Computed values

r2SCAN+U gives MoCa₂Cl₆ [Imma, orthorhombic] a maximum on-site magnetic moment of 2.61 Bohr magnetons, a J_s of 0.00 T and an energy gain of the FM state over the most stable alternative spin configuration of -246 meV per magnetic atom. r²SCAN predicts that Fe₃Mn₂Li₃O₈ [P4̄2m, tetragonal] has a maximum on-site magnetic moment of 3.99 Bohr magnetons, a J_s of 0.27 T, an unsigned degree of spin polarisation at E_F of 55 % and an energy gain of the FM state over the most stable alternative spin configuration of -82.3 meV per magnetic atom. r²SCAN predicts that Mn₂MgLiTe₄ [I4̄, tetragonal] has a maximum on-site magnetic moment of 4.28 Bohr magnetons, a J_s of 0.41 T, an unsigned degree of spin polarisation at E_F of 100 % and an energy gain of the FM state over the most stable alternative spin configuration of 37 meV per magnetic atom. r2SCAN+U+rVV10 predicts that MnGeF6 [Fm-3m] has a maximum on-site magnetic moment of 4.26 Bohr magnetons, a J_s of 0.00 T and an energy gain of the FM state over the most stable alternative spin configuration of -6 meV per magnetic atom. PBE predicts that MoTiRb₂F₆ [Fm3̄m, cubic] has a maximum on-site magnetic moment of 1.36 Bohr magnetons, a J_s of 0.00 T and an unsigned degree of spin polarisation at E_F of 100 %. r²SCAN gives Gd2Mg3Al [R-3m] a maximum on-site magnetic moment of 7.55 Bohr magnetons, a J_s of 0.00 T, an unsigned degree of spin polarisation at E_F of 0.0 % and an energy gain of the FM state over the most stable alternative spin configuration of -16 meV per magnetic atom. r2SCAN+rVV10 predicts that Eu₂H₃I [P3̄m1, trigonal] (remark: the magnetic order is undecided) has a maximum on-site magnetic moment of 6.66 Bohr magnetons, a J_s of 1.51 T and an energy gain of the FM state over the most stable alternative spin configuration of 1 meV per magnetic atom. r2SCAN+rVV10 gives VOF₂ [P4mm, tetragonal] a maximum on-site magnetic moment of 0.72 Bohr magnetons, a J_s of 0.00 T and an energy gain of the FM state over the most stable alternative spin configuration of -31 meV per magnetic atom. PBE gives CuGdBaTe₃ [Cmcm, orthorhombic] a maximum on-site magnetic moment of 6.89 Bohr magnetons, a J_s of 0.00 T and an energy gain of the FM state over the most stable alternative spin configuration of -4 meV per magnetic atom. r²SCAN gives U₉B₂N₉ [C2/m, monoclinic] a maximum on-site magnetic moment of 1.57 Bohr magnetons, a J_s of 0.00 T and an unsigned degree of spin polarisation at E_F of 0.0 %. r2SCAN+U predicts that BaNiO2 [P3121] has a maximum on-site magnetic moment of 1.59 Bohr magnetons, a J_s of 0.35 T and an energy gain of the FM state over the most stable alternative spin configuration of 2.5 meV per magnetic atom. PBE predicts that Ti₂CrTe₄ [C2/m, monoclinic] has a maximum on-site magnetic moment of 3.17 Bohr magnetons, a J_s of 0.19 T, an unsigned degree of spin polarisation at E_F of 8 % and an energy gain of the FM state over the most stable alternative spin configuration of 18 meV per magnetic atom.